WMo$_{2}$O$_{8}$ (P$\bar{3}$m1)
functional: rev-vdW-DF2
volume: 16 Å³/atom

ordered Sn$_{0.25}$Si$_{0.25}$Ge$_{0.5}$ (P3m1), Si$_{Ge}$ (q = 0) defect (site 4 of 4), 32-atom cell
functional: HSE06 hybrid DFT
density of states within about 0.4 eV of the Fermi level: 0.141 states/eV per atom

Y$_{2}$RhZn$_{6}$ (P$\bar{3}$m1), (11$\bar{2}$0) face, 11.1 Å film
functional: HSE12s
density of states within about 0.2 eV of the Fermi level: 0.513 states/eV per atom

Sb4Te3 (R-3m), Se substituting for Te (site 1 of 3), 16.7% Se
functional: HISS
theoretical gap between filled and empty levels: 0.180 eV

SrRhGa3 (I4mm), (100) surface, 13.0 Å film
functional: HSE06 hybrid DFT
theoretical band gap: 0.0 eV

TaSn$_{2}$S$_{3}$Se$_{3}$ (P3m1)
functional: r2SCAN+rVV10
density of states within about 0.4 eV of the Fermi level: 0.240 states/eV per atom

K$_{3}$NbO$_{2}$Se$_{2}$ (Fmm2)
functional: DFT (PBEsol)
formation energy: -1.7 eV/atom

SrLaCu2Sb2 (P-3m1), (11-20) surface, 6.6 Å film
functional: SG4
work function: 3.2 eV

InSbTe$_{2}$ (R$\bar{3}$m), (10$\bar{1}$0) face, 6.4 Å film
functional: HISS
electron affinity: 4.6 eV

MgPb$_{3}$S$_{3}$Se (Cm), (010) face, 10.2 Å film
functional: HISS
theoretical band gap: 1.5 eV

Ti$_{3}$PdPt$_{2}$Ge$_{2}$Si (Amm2)
functional: DFT (PBEsol)
volume: 15 Å³/atom

ScSe$_{2}$ (C2/m)
functional: r2SCAN meta-GGA
volume: 24 Å³/atom

AuAg4Zn4 (I4/mmm)
functional: AM05
theoretical band gap: 0.0 eV

InAl$_{5}$Sb$_{2}$As$_{4}$ (Pm)
functional: DFT-LDA
volume: 25 Å³/atom

CaRuRhAs2 (I-4m2), (100) surface, 8.2 Å film
functional: MS-B86bl
work function: 4.2 eV

Rb$_{2}$CdNiF$_{6}$ (Fm$\bar{3}$m)
functional: HSE06 hybrid DFT
remark: not the ground state
net magnetic moment: 0.2 μB/atom